At the DFT-r2SCAN level, the tetragonal Cs3OSb(111) surface in P-4m2 (remark: perhaps lowered by a distortion) shows a surface energy of 0.17 J m⁻². At the DFT-r2SCAN level, the (111) surface of half-Heusler TaFeSb in F-43m (no spin) (remark: may be polar) shows a surface energy of 2.17 J m⁻². According to DFT-r2SCAN, the orthorhombic LaNb2O6(011) surface in Pmma has a surface energy of 1.21 J m⁻². According to DFT-r2SCAN, the tetragonal Li2MgP2Zn(102) surface in I-42d has a surface energy of 0.75 J m⁻². According to DFT-r2SCAN, the orthorhombic Ni5Si(010) surface in Cmmm has a surface energy of 2.40 J m⁻². At the DFT-r2SCAN level, the trigonal B12Cd2Hf2Sc5(0001) surface in P-3m1 shows a surface energy of 0.76 J m⁻². At the r2SCAN+rVV10 level, the rhombohedral C8O15S(11-20) surface in R3 shows a surface energy of 0.11 J m⁻². At the r2SCAN+rVV10 level, the trigonal Ir9La4Si2(0001) surface in P-3m1 shows a surface energy of 2.10 J m⁻². At the r2SCAN+rVV10 level, the monoclinic Ag2HgSSe3Sn(001) surface in Cm shows a surface energy of 0.34 J m⁻². According to DFT-r2SCAN, the tetragonal zinc silicon nitride(111) surface in P-42c (remark: may be polar) has a surface energy of 2.84 J m⁻². According to DFT-r2SCAN, the tetragonal Ag2GaO4(103) surface in I41/amd has a surface energy of 0.74 J m⁻². According to DFT-r2SCAN, the (10-10) surface of MgFe6Ge6 in P6/mmm has a surface energy of 1.29 J m⁻². According to DFT-r2SCAN, the monoclinic sodium strontium orthoborate(100) surface in P21/c has a surface energy of 0.72 J m⁻². At the DFT-r2SCAN level, the orthorhombic Ge5Y3(135) surface shows a surface energy of 0.90 J m⁻². According to DFT-r2SCAN, the hexagonal AcAl9Co2(10-11) surface in P6/mmm (nonmagnetic calculation) has a surface energy of 1.43 J m⁻². At the DFT-r2SCAN level, the tetragonal Pt4Si(112) surface in P4/nmm shows a surface energy of 1.71 J m⁻².